| formula | symmetry | system | functional | remark | surface energy [J/m2] |
|---|---|---|---|---|---|
| half-Heusler LiGaSn(111) surface | - | - | r²SCAN+rVV10 | - | 0.95 |
| Ce₂Y₂O₇(111) surface | Fd-3m, no. 227 | - | DFT-r2SCAN | - | 0.50 |
| HfCrCo | Amm2 | (102) surface | DFT-r2SCAN | - | 2.42 |
| V9Fe3Ga4 | Pm | (100) surface | DFT-r2SCAN | - | 2.24 |
| MgHfCu₄(311) surface | F-43m, no. 216 | - | DFT-r2SCAN | - | 1.78 |
| Sr₁₆LuRh₇Ta₈O₄₈(100) surface | I4/m, no. 87 | - | DFT-r2SCAN | - | 1.52 |
| SrV₂O₅(031) surface | Pmmn, no. 59 | - | r²SCAN+rVV10 | - | 1.18 |
| ordered CdSe₀.₂₅S₀.₇₅(210) surface | Pmn2₁, no. 31 | - | r²SCAN+rVV10 | - | 0.50 |
| Ta5Ga2C3 | R-3m | (01-18) surface | DFT-r2SCAN | - | 2.38 |
| ordered W₀.₅Mo₀.₅(110) surface | Cmmm, no. 65 | - | DFT-r2SCAN | - | 3.45 |
| LiMg₁₄AlO₁₆(110) surface | P4/mmm, no. 123 | - | DFT-r2SCAN | - | 1.09 |
| Fe11Ti5O24 | P1 | (111) surface | DFT-r2SCAN | - | 1.00 |
| Na₂CdS₂(141) surface | Ibam, no. 72 | - | r²SCAN+rVV10 | - | 0.49 |
| VFe4 | Fmmm | (100) surface | DFT-r2SCAN | - | 2.44 |
| TmNiSi₂(001) surface | Cmcm, no. 63 | NSP calculation | DFT-r2SCAN | - | 1.52 |
| wurtzite MgTe(20-21) surface | P6₃mc, no. 186 | - | r²SCAN+rVV10 | perhaps lowered by a distortion | 0.58 |
| tetragonal Fe₂B(101) surface | I4/mcm, no. 140 | - | DFT-r2SCAN | - | 2.63 |
| Hf₂Ge(21-30) surface | P-62m, no. 189 | - | DFT-r2SCAN | - | 2.15 |
| La3Ir2Cu | Pnma | (100) surface | DFT-r2SCAN | - | 0.86 |
| LiAlSe₂(110) surface | I-42d, no. 122 | - | DFT-r2SCAN | - | 0.55 |
| LaSnO(201) surface | P4/nmm, no. 129 | - | DFT-r2SCAN | - | 0.71 |
| Sm2Sn2O7 | Fd-3m | (111) surface | DFT-r2SCAN | - | 1.42 |
| GdInO₃(11-20) surface | P6₃cm, no. 185 | - | DFT-r2SCAN | - | 0.98 |
| Li3WO4 | P2/c | (10-1) surface | DFT-r2SCAN | - | 0.29 |
| rock-salt CrN(210) surface | Fm-3m, no. 225 | - | r²SCAN+U | - | 2.67 |
| Fe₇In(PO₄)₈(10-2) surface | P1, no. 1 | - | r²SCAN+U | - | 0.49 |
| Cd4TeSe2S | I-42m | (103) surface | r²SCAN+rVV10 | - | 0.61 |
| TiTa₂AlC₂(20-21) surface | P6₃/mmc, no. 194 | - | DFT-r2SCAN | - | 2.41 |
| CaPdZn(101) surface | Pnma, no. 62 | - | DFT-r2SCAN | - | 0.82 |
| Cu₂AgSn(21-30) surface | P6₃/mmc, no. 194 | - | DFT-r2SCAN | - | 0.96 |
| PrPtSi | I41md | (101) surface | DFT-r2SCAN | - | 1.38 |
| SrCdO₂(015) surface | Pnma, no. 62 | - | DFT-r2SCAN | - | 1.09 |